Calculated properties

When H_i near Al2O3/As-terminated GaAs(001) (3.5 Å into the amorphous Al2O3 from interface 2, the lower As-terminated (001) face of GaAs against Al2O3, bonded to 1 O at charge +1, bonded to 1 Al at charge -1) is calculated with HSE06 (remark: one site in one model), the total spin magnetisation in charge state +1 is 0.00 μB, the nearest-neighbor distance of the H atom, to O, charge state +1 is 0.964 Å and the IAO atomic charge of H for the defect in charge state +1 is 0.41 e.
When the aqueous cleavage of the Ga-O bond of [Ga(OH)3-OSi(OH)3]⁻ (a cluster model of a silicate of Ga) by HF2⁻ (3 further explicit waters, etchant at 1 mol/L, a path on which the metal first binds the new group) is calculated with r2SCAN-D4/SMD//B3LYP-D4 (remark: this method missed its lab check; continuum solvation is poor at so high a charge; includes the metal's uptake of water; the metal may hold too few waters; forms with a further bridge, which can be much lower, were left out), the Gibbs free energy change from the separated reactants to the product complex at 25 °C is -14.8 kJ/mol.
We ran HSE06 on r2SCAN geometries on an O atom (bonded to 1 In and 3 Ga; to 3 Ga without the defect; 3.33 Å from the defect) at an O vacancy (charge 0; the missing O was bonded to 1 In, 1 Ga and 2 Zn; nearest metals Zn at 1.7 Å, In at 1.7 Å, Zn at 1.8 Å, Ga at 2.4 Å and Ga at 3.6 Å) in a-InGaZnO (In:Ga:Zn = 1:4:1) (remark: such values missed their lab check; a learned potential made the glass) and found that its ¹⁷O quadrupolar coupling constant C_Q is 3.32 MHz.
We ran r2SCAN + one-dimensional multiphonon theory with HSE06 coupling on Hg on Ge's site in rutile GeO2 (space group P42/mnm) (net spin 2 μB at charge 0 and 1 μB at charge -1) (remark: from an extrapolated curve; such values missed their lab check badly, and real capture can be far faster) and found that its electron capture cross section by direct multiphonon emission at room temperature for the defect in charge state 0 is 7.7e-19 cm².
We ran LDA on r2SCAN+rVV10 geometries on a shorted capacitor of polar (Pca21) ZrO2 (111) between Re(0001) electrodes (6 cation planes thick, hcp Re strained to fit the film, abrupt single-domain model, polarization counted from cubic fluorite) (remark: the same calculation in HSE06 missed its lab check) and found that its n-type SBH (polarization away from the interface) is 1.12 eV, its electron SBH at the interface on the head side of the polarization vector is 0.95 eV, its hole SBH at the interface on the tail side of the polarization vector is 2.66 eV and its p-type Schottky barrier with polarisation pointing towards the interface is 2.83 eV.
We ran rev-vdW-DF2 on the band of the antisymmetric C-H stretch of CH2 bonded to two C (one mode per cell) at the reacting site after the step Ru(chd)(CO)3 → Ru(chd)(CO)2* + CO (chd = 1,3-cyclohexadiene) on hydroxylated α-Al2O3(0001) with a bridging OH density of 15.3 nm⁻² (A_cell = 1.4 nm²) (remark: not checked against measurements; the product may have lower forms) and found that its IR intensity per cell with the field normal to the surface is 0.3 km/mol.
When a substitutional Ge impurity at the Y site adjacent to a native O interstitial in C-type yttria (charge +2, spin 1/2, on the Y site with 6 O at a mean 2.28 Å, about C1 symmetry, nucleus: Y with 6 O at 2.21 to 2.41 Å, 2.33 Å from the atom with the most spin) is calculated with DD-PBE0 on HSE06 geometries (remark: the isotropic part lacks core polarization), the isotropic hyperfine constant a of yttrium-89 is 5.42 MHz and the Y-89 axial HFCC b (A∥ = a_iso + 2b) is 0.19 MHz.
We ran HSE06 ΔSCF on r2SCAN+rVV10 geometries on a surface Zn atom (bonded to 3 O, and to Cl of the adsorbate; 1.3 Å below the adsorbate-free surface's top heavy atom) beside the adsorbed product of the step O-H* + GaCl3 → O-GaCl2* + HCl on hydroxylated wurtzite ZnO(0001), with 5.6 bridging OH per nm² (coverage 0.92 per nm²) (remark: its lab check passed, but had no case like this; the slab has an unscreened polarization field; the slab's own field lowers the top's lines by roughly 0.2 eV against the substrate's; its calibration, in a metal, may not carry over; the product may have lower forms) and found that its Zn 2p3/2 BE (vs. E_vac of the adsorbate-free surface, one-point calibration to experiment) is 1024.78 eV.
When an O atom (neighbours Ga at 1.85 Å (which has 4 O), Zn at 1.88 Å (4 O), Ga at 1.92 Å (4 O)) in a-InGaZnO (In:Ga:Zn = 1:3:2) (pristine structure from quench run 8) is calculated with r2SCAN ΔSCF (remark: not checked against measurements; a learned potential made the glass), the oxygen 1s core-level binding energy minus its mean value in the film without defects is 0.34 eV.
When an In atom (with a share of the trapped electrons; neighbours O at 2.11, 2.17, 2.21 and 2.54 Å; nearest metal Zn at 2.73 Å; 1.75 Å from the defect) at an O vacancy with one H 3.2 Å away (charge -1; as H on metal; the missing O was bonded to 3 In and 1 Ga; the metals nearest to the vacant site are Zn at 1.4 Å, In at 1.8 Å, In at 2.3 Å, Ga at 3.0 Å and Ga at 3.5 Å) in low-density non-crystalline InGaZnO4 (mass density 5.53 g/cm³) is calculated with r2SCAN (remark: such values missed their lab check, which had only other elements; a learned potential made the glass; metals trap two of the electrons, and in HSE06 such forms are almost never as stable as charge +1; includes a lasting rearrangement of the glass), the ¹¹⁵In quadrupolar coupling constant C_Q is -284 MHz and the electric field gradient asymmetry parameter is 0.32.
We ran r2SCAN+rVV10 on nitrogen-doped polar orthorhombic Hf0.5Zr0.5O2 (space group Pca2_1), N on 3.12% of anion sites, compensating V_O on 1.56% of O sites ((111) epitaxial film, +2% biaxial strain, alloy modeled by one Hf16Zr16O61N2 SQS) (remark: not checked against measurements) and found that its lattice parameter a is 5.302 Å, its b-axis length is 5.085 Å and its c-axis length is 5.110 Å.
When a substitutional S impurity at the O site adjacent to a substitutional S impurity at the O site in m-hafnia (charge -1, spin 1/2, on the O site with 3 Hf at a mean 2.08 Å and the O site with 3 Hf at a mean 2.08 Å, about C1 symmetry, nucleus: O with 3 Hf at 2.00 to 2.13 Å, 3.28 Å from the atom with the most spin) is calculated with HSE06, the l = 1 component of the spin population in the atom's PAW sphere is 0.018 electrons.
We ran r2SCAN-D4/SMD//B3LYP-D4 on the aqueous oxidation of the Si-P bond of SiH2(OH)-PH2 (a cluster model of phosphorus-doped silicon) by H2O2 (3 further explicit waters, etchant at 1 mol/L, a second alternative to the lowest path found, multistep oxidation) (remark: this method missed its lab check) and found that its ΔG‡ at 25 °C (maximum rise in G from the reactants or any prior minimum) is 65.2 kJ/mol.
We ran r2SCAN+rVV10 on a P-3m1 hexagonal La2O3 (01-11) film, free-standing, 6 cation layers (3 × (O → 2 F) on every face per 55 Å² cell, 2×1 surface cell, indices w.r.t. the 3.9 × 3.9 × 6.1 Å cell) (remark: not checked against measurements) and found that its effective coordination number in cation layer 1 from the surface, averaged over both faces is 6.3, its effective coordination number in cation layer 2 from the surface, averaged over both faces is 6.4 and its effective coordination number in cation layer 3 from the surface, averaged over both faces is 6.0.
When Co/Si-terminated CoSi2(110) with one Si atom in the outermost plane replaced by Hf is calculated with rev-vdW-DF2 (remark: this method missed its lab check on pure metals), the E_f(Hf_Si) with respect to solid Hf and Si is -0.04 eV and the segregation energy relative to the equivalent site 3.8 Å below the surface (negative if this site is favored) is -0.33 eV.
When a single Cl atom inserted into amorphous W36Si14N50 (in equilibrium with ideal Cl2(g), most favorable site 50% filled, mean across cells) is calculated with r2SCAN (remark: not checked against measurements; a cell of the glass isn't fully settled; a site's energy may be too low, if the glass itself settled; a most stable site has a host atom moved to another place, and a lower one may have been missed; a learned potential made the glass), the common logarithm of the gas pressure p (bar) at 25 °C is -35.4, the common logarithm of the gas pressure p (bar) at 100 °C is -26.4 and the common logarithm of the gas pressure p (bar) at 400 °C is -10.7.
When CdTe (F-43m) with Li on 1.56% of the Cd sites (2.3×10²⁰ cm⁻³) (periodic array of neutral dopants, at the undoped r2SCAN+rVV10 lattice, no spin-orbit coupling) is calculated with LAK on r2SCAN geometries (remark: the same calculation in HSE06 missed its lab check), the optical band gap widening is 0.184 eV, the hole Drude effective mass is 0.619 m_0 and the ωp (unscreened) is 0.709 eV.
We ran LDA on Y/F co-doped BaTiO3 perovskite (1 Y replacing Ti and 1 F replacing O per 8 f.u.) (most stable configuration found, fully relaxed, P1 symmetry, pseudocubic a ≤ b ≤ c) (remark: not checked against measurements; the cell is polar, so this may be a frozen ferroelectric's response; includes local shifts around the defects) and found that its polarization estimated from nominal ionic charges is 19.6 μC/cm².
We ran RPBE ΔSCF on r2SCAN+rVV10 geometries on a C atom (in C2H6Al; bonded to 3 H and Al; one of 2 alike) of the adsorbed product of the step AlMe3 → AlMe2* + Me* on clean Cu(111) surface (adsorbed at a surface density of 1.14 × 10¹⁴ per cm²) (remark: not checked against measurements; the product may have lower forms) and found that its vacuum-referenced C 1s BE shift (adsorbate-free substrate's work function added) from the vapor-phase AlMe3 value for C with bonds to 3 H and Al is -1.69 eV.
We ran PBEsol on HSE06 geometries on interstitial O (charge -2; 2.8 Å into the amorphous Al2O3 from the interface; nearest its centre are O at 0.0 Å, Al at 1.8 Å and Al at 1.9 Å) in a stack of a-Al2O3-coated a-InGa3Zn2O8 (remark: atoms' shifts narrowly missed their lab check; one small model of the interface; includes a wider rearrangement of the stack) and found that its initial-state contribution to the defect-induced O 1s binding-energy shift of an atom 2.6 Å from the defect's center is -1.09 eV, its initial-state contribution to the defect-induced O 1s binding-energy shift of an atom 2.7 Å from the defect's center is -0.79 eV, its initial-state contribution to the defect-induced Al 2p binding-energy shift of an atom 2.9 Å from the defect's center is -0.58 eV, its initial-state contribution to the defect-induced In 3d binding-energy shift of an atom 3.0 Å from the defect's center is -0.48 eV, its initial-state contribution to the defect-induced O 1s binding-energy shift of an atom 3.0 Å from the defect's center is -0.38 eV and its initial-state contribution to the defect-induced Al 2p binding-energy shift of an atom 3.4 Å from the defect's center is -0.97 eV.
We ran harmonic transition-state theory on r2SCAN+rVV10//rev-vdW-DF2 on the elementary step Mo(CH2CHCH2)4* → Mo(CH2CHCH2)3(CH2CHCH)* + H* on NH-covered Mo(110) with 9.1 preadsorbed NH per nm² (lateral cell area: 1.75 nm²) (remark: the same calculation in rev-vdW-DF2 missed its lab check on clean surfaces' barriers; the layer has a lower arrangement that the search missed; the layer rearranges into a higher form than its reference, and a lower one may exist; a lower path may have been missed; any barrier to entering the layer is left out; may be too fast, as any rise to the separated fragments isn't counted) and found that its log10 of the reactive uptake coefficient at 300 °C, excluding site blocking by the layer is 0.0.
When an N atom (in a molecule with no bond to the surface; bonded to N and 2 C; accepting an H bond from O) of intact adsorbed Me2NNH2 on hydroxylated α-cristobalite SiO2(101) (single silanols, 4.9 OH/nm²) (adsorbed at a surface density of 0.61 × 10¹⁴ per cm²) is calculated with PBEsol ΔSCF on r2SCAN+rVV10 geometries (remark: its lab check passed, but had no case like this), the N 1s BE (vs. E_vac of the adsorbate-free surface, one-point calibration to experiment) is 406.70 eV.
When SiBrI3 adsorbed on Si-terminated ZrSi2(021) (axes c < a < b) is calculated with detailed balance with unit sticking on optB88-vdW//rev-vdW-DF2 (remark: the same calculation in rev-vdW-DF2 missed its lab check on binding energies; an adsorbed state has a lower form, perhaps behind a barrier; some starts fell apart, so it may be short-lived), the log10 of the desorption rate constant in s⁻¹ at 200 °C is 6.6, the log10 of the desorption rate constant in s⁻¹ at 300 °C is 8.2 and the log10 of the desorption rate constant in s⁻¹ at 400 °C is 9.4.
We ran r2SCAN on an O atom (bonded to 1 In and 2 Zn; to 2 In and 2 Zn without the defect; 2.39 Å from the defect) at an O vacancy holding two H (charge +2; as one H on metal and a hydroxyl; the missing O was bonded to 4 In; nearest metals In at 2.2 Å, In at 2.2 Å, In at 2.5 Å, Zn at 3.0 Å and In at 3.1 Å) in amorphous In-Ga-Zn oxide (In:Ga:Zn = 2:1:3) (remark: such values missed their lab check; a learned potential made the glass; includes a lasting rearrangement of the glass) and found that its ¹⁷O quadrupolar coupling constant C_Q is 4.32 MHz and its electric field gradient asymmetry parameter is 0.69.
We ran r2SCAN on r2SCAN+rVV10 geometries on reacted acetic acid (split into C2H3O2 (on Zr) and H (on O)) on hydroxylated monoclinic ZrO2(001), with 7.5 bridging OH per nm² (coverage 0.93 per nm²) (remark: other products may be lower) and found that its adsorbate-induced VL shift vs. the surface before adsorption is -0.07 eV.
When a substitutional La impurity at the Hf site adjacent to interstitial H in hafnon (hafnium orthosilicate) (charge +1, spin 1/2, about C1 symmetry, nucleus: O with 1 Si at 1.60 Å, 1 Hf at 2.12 Å and 1 La at 2.40 Å, 2.41 Å from the atom with the most spin) is calculated with r2SCAN on HSE06 geometries (remark: the defect's images may have set the spin's place; in a test radical the isotropic part was over 25% off the all-electron value), the ¹⁷O isotropic hyperfine coupling constant is -10.3 MHz and the axial component of the ¹⁷O hyperfine tensor, (A∥ − A_iso)/2 is -17.2 MHz.
When thermal ALD of Ti5Si3 on Si/Ti-terminated Ti5Si3(0001) from TiCpCl3, then SiH3N(CH3)2 (doses: 10 Pa for 2 s then 100 Pa for 10 s, with 5 s purges) is calculated with a mean-field microkinetic model on optB88-vdW//rev-vdW-DF2 (worse than guessing on published processes) (remark: this model missed its lab check; the model has no sink for the precursor's carbon, so any that stays limits growth; no growth of Ti5Si3; that may be false, as this functional puts deposition too far uphill), the net Si GPC at 200 °C is 0.055 atoms/nm² and the net Ti GPC at 200 °C is 0.00 atoms/nm².
When the reaction Mo((CH3)3CN)(N(CH3)2)2* → Mo((CH3)3CN)(N(CH3)2)* + N(CH3)2* on Mo/N-terminated β-Mo2N(001) is calculated with harmonic transition-state theory on RPBE//rev-vdW-DF2 (remark: the program warned about an electronic state; only an estimate, as no saddle converged), the log10 k_fwd (s⁻¹) at 200 °C is 9.7, the log10 k_fwd (s⁻¹) at 300 °C is 10.3, the log10 k_fwd (s⁻¹) at 400 °C is 10.7 and the lg(k_rev/s⁻¹) at 300 °C, site-normalised, unit coverages is 5.4.
We ran ωB97M-V/SMD//B3LYP-D4 on INT1 for the aqueous HF2⁻ cleavage of Si-Si in SiF3-SiH2SiH3 (cluster model of silicon) (3 further explicit waters, etchant at 1 mol/L, associative path; at this point: adduct) and found that its Si–Si(leaving group) Wiberg bond index is 0.88, its intrinsic atomic orbital partial charge on the central silicon atom is 1.70 e and its net atomic charge of the leaving Si from IAO population analysis is 0.09 e.
We ran DD-PBE0 on HSE06 geometries on Co on C's site in C (space group Fd-3m) (charge -1, spin 1, about C3v symmetry, nucleus: C with 3 C at 1.51 to 1.52 Å and 1 Co at 1.76 Å, 1.76 Å from the atom with the most spin) and found that its ¹³C Fermi contact term a is -17.8 MHz, its b(¹³C) (where A∥ = a + 2b) is -1.60 MHz and its N↑ − N↓ in the atom's Voronoi cell is -0.037 electrons.
We ran LAK ΔSCF on r2SCAN geometries on a Ga atom (neighbours O at 1.81, 1.86 and 1.86 Å; H at 1.69 Å; nearest metal Ga at 3.01 Å; 1.69 Å from the defect) at an O vacancy holding one H (charge +1; as H on metal; the missing O was bonded to 3 Ga; nearest metals Ga at 1.8 Å, Ga at 1.9 Å, Ga at 2.8 Å, Ga at 3.5 Å and Ga at 3.7 Å) in amorphous Ga-Zn oxide (Ga:Zn = 2:1) (remark: not checked against measurements; a learned potential made the glass; includes a lasting rearrangement of the glass; without the cell's charged background, about 0.2 eV higher per unit of positive charge) and found that its gallium 2p core-level binding energy minus its mean value in the film without defects is 0.66 eV.
When CF2 adsorbed on GaAs(100)-(2×2), ending in As dimers with one H each (coverage 0.78 × 10¹⁴ cm⁻², molecular state) is calculated with RPBE-D3//r2SCAN+rVV10 (remark: not checked against measurements; at best metastable, as a reacted form is lower in r2SCAN+rVV10; a bond of the surface opens), the adsorption energy (negative if bound) is -1.00 eV.